Simulation summary

tetragonal In2LaMgZn (I-4m2, no. 119), (100) face, thickness t = 9.0 Å by r2SCAN+rVV10 -> mean density of states in a window of roughly ±0.2 eV centred on E_F 0.597 states/eV per atom
tetragonal CuFePdPt (I-4m2, no. 119), Ag(Pd), 1 out of 8 by r2SCAN+rVV10 -> mean density of states in a window of roughly ±0.4 eV centred on E_F 0.415 states/eV per atom, spin polarization near the Fermi level -41.99 %, net spin magnetisation per cell 31.62 Bohr magnetons, maximum site-projected spin moment 3.465 Bohr magnetons
rhombohedral Pb6SnTe7 (R-3, no. 148), Cl(Te) (next to 5 Pb and 1 Sn), 1 out of 14 by r2SCAN (remark: doubtful: the cells may differ in a second way, such as a distortion that only some of them made, so their differences needn't come from the stated change) -> calculated width of the largest electronic gap close to E_F 0.936 eV
Ca2SnTe3 (P-3m1), (11-20) surface, 11.1 Å film by HSE06 -> electron affinity χ 3.09 eV